Calculated properties

transition-state theory on rev-vdW-DF2//r²SCAN+rVV10 gives the reaction Ru(EtCp)2 → C14H17Ru* + H* (by C-H scission, on the surface's metal atoms; Ru(EtCp)2 = bis(ethylcyclopentadienyl)ruthenium) on Ru(0001)-(2×2)-O (0.25 ML, hcp sites) (1.01 nm² cell, gas at 10 Pa) (remark: this method missed its lab check on sticking probabilities; crowded by its periodic images) a Arrhenius activation energy of the reaction from the adsorbed state (250 °C) of 0.24 eV and a log10 of the rate constant of the reaction from the adsorbed state in s⁻¹ (250 °C) of 11.4.
r²SCAN+rVV10 predicts that the band of the bend of OH bonded to two Al and Hf (the lower in wavenumber of 2 such; 2 modes per cell) at the reacting site after the step O-H* + HfCl4 → O-HfCl3* + HCl on hydroxyl-covered (0001) face of alpha-Al2O3 with 15.3 bridged OH groups/nm² (1.4 nm² cell) (remark: such values missed their lab check in r2SCAN+rVV10; the product may have lower forms) has a harmonic wavenumber (intensity-weighted mean) of 869 cm-1 and a harmonic wavenumber with D in place of H of 680 cm-1.
RPBE ΔSCF on r²SCAN+rVV10 geometries gives a C atom (bonded to H, C and S, and to Rh of the surface; one of 2 alike) of intact adsorbed thiophene on uncovered (111) face of rhodium (coverage 1.01 per nm²) (remark: its lab check passed, but had no case like this; at best metastable, as a reacted form is lower) a core-level C 1s binding energy (from the Fermi level, calibrated to one measured line) of 284.63 eV.
DD-r²SCAN gives a substitutional O impurity neighboring a substitutional Al impurity in diamond (carbon) (in its lowest form at each charge) a lowest principal value of the elastic dipole (positive if it expands the crystal) (charge -1, Fermi level at the valence band top) of 10.3 eV, a middle principal value of the elastic dipole (positive if it expands the crystal) (charge -1, Fermi level at the valence band top) of 28.6 eV and a highest principal value of the elastic dipole (positive if it expands the crystal) (charge -1, Fermi level at the valence band top) of 60.7 eV.
r²SCAN predicts that cobalt impurity atoms dissolved in tungsten monocarbide [No. 187] (rich limits set by the pure elements or spontaneous vacancies, ignoring other compounds) (remark: this method missed its lab check) has an equilibrium activation energy of diffusion by W vacancies, from its most stable site (W-rich) of 9.56 eV, an equilibrium activation energy of diffusion by C vacancies, from its most stable site (W-rich) of 7.32 eV, an equilibrium activation energy of diffusion by W vacancies, from its most stable site (C-rich) of 9.10 eV and an equilibrium activation energy of diffusion by C vacancies, from its most stable site (C-rich) of 8.70 eV.
HSE06 predicts that a Ge dangling bond (backed by three Ge) with added H near the interface of Al2O3 on Ge(001) (0.3 Å into the Ge from interface 1, the upper (001) face of Ge against Al2O3) (remark: one site in one model; includes a wider rearrangement of the stack; a lower structure may be missing; not checked against measurements) has a passivation reaction energy (negative if exothermic) exchanging atoms with H2 molecules (Fermi level at mid-gap of Ge) of 0.68 eV.
ωB97M-V/SMD//B3LYP-D4 gives the third intermediate in the aqueous cleavage of the Si-Sn bond of SiF3-SnH3 (a cluster model of SiGeSn) by OH⁻ (3 further explicit waters, etchant at 1 mol/L, associative path; at this point: with the bond broken and a new group on the center) an intrinsic atomic orbital charge on the central Si of 2.03 e and an intrinsic atomic orbital charge on the leaving Sn of -0.09 e.
r²SCAN on r²SCAN+rVV10 geometries predicts that a surface Si atom (bonded to 2 Si and 3 Ti, and to F of the adsorbate; 0.1 Å below the adsorbate-free surface's top heavy atom) beside reacted WF6 (split into F4W (on Si and Ti), F (on Si and Ti) and F (on Ti)) on clean (001) face of TiSi2 in the C54 structure (coverage 0.64 per nm²) (remark: the thin slab distorts; the surface is metastable, as it has a lower form; other products may be lower) has a Bader charge of Si (ground state) of 0.15 e and a Bader charge of Si (with the core hole, counting its charge) of -0.33 e.
B3LYP-D4/C-PCM with no outer waters gives [Ir(H2O)6]³⁺(aq) (octahedral, singlet) a bond length from Ir to water of 2.060 Å.
LDA gives ZnO, layered hexagonal, buckling suppressed by constraint, Mg dopant on 16.7% of cation sites (clamped to the wurtzite phase's (0001) plane at +2% biaxial strain, one quasi-random Zn40Mg8O48 cell) (remark: not checked against measurements) an energy relative to the wurtzite film of 137.5 meV per formula unit.
transition-state theory on ωB97M-V//r²SCAN+rVV10 gives ethanethiol adsorbed on amorphous SiO2 with a methylated surface, used as a model of SiOCH, having 2.8 Si-CH3 and 1.4 OH per square nanometer (1.45 nm² cell) (remark: not checked against measurements; one patch of a glass that a learned potential made; the slab may have a lower form) a Arrhenius activation energy of molecular desorption (250 °C) of 0.52 eV, a log10 of the rate constant of molecular desorption in s⁻¹ (150 °C) of 9.8, a log10 of the rate constant of molecular desorption in s⁻¹ (250 °C) of 11.0, a log10 of the rate constant of molecular desorption in s⁻¹ (350 °C) of 11.8 and a log10 of the rate constant of molecular desorption in s⁻¹ (450 °C) of 12.4.
RPBE//r²SCAN+rVV10 gives the etch step (*Si)2SiBr2 → the surface without it + SiBr2(g) (SiBr2 leaving; once the site has reacted with 1 HBr) on Si(100)-(2×1), with one Br on each dimer atom (1.18 nm² cell) (remark: r2SCAN+rVV10 missed its lab check on desorption; includes the strain of a crowded layer) a reaction energy (to the separated products) of 0.36 eV and a desorption energy of the gaseous product of -0.44 eV.